Simulation summary

Calculations on AlCoSeTe (P3m1) with PET-OMat-S (machine-learned potential) yield an elastic constant C11 of 66.32 GPa, an elastic constant C12 of 59.60 GPa, an elastic constant C13 of 46.19 GPa, an elastic constant C33 of 80.61 GPa and an elastic constant C44 of -7.28 GPa.
Calculations on CuAlO2 (R3m) with LDA (remark: doubtful: the cell is unstable against strain in DFT) yield an elastic constant C11 of 47.11 GPa, an elastic constant C12 of 237.4 GPa, an elastic constant C13 of 110.2 GPa, an elastic constant C33 of 172.8 GPa and an elastic constant C44 of -148.5 GPa.
Calculations on BaPbSe6Sn2 (P4/mmm) with SevenNet-l3i5 (machine-learned potential) yield an elastic constant C11 of 6.55 GPa, an elastic constant C12 of 125.5 GPa, an elastic constant C13 of 29.58 GPa, an elastic constant C33 of 97.44 GPa and an elastic constant C44 of -7.54 GPa.
With MACE-MPA-0 (machine-learned potential), we obtain for C2CuGaO6 (R-3) an elastic constant C11 of 188.8 GPa, an elastic constant C12 of 82.09 GPa, an elastic constant C13 of 50.61 GPa, an elastic constant C33 of 111.3 GPa and an elastic constant C44 of -5.39 GPa.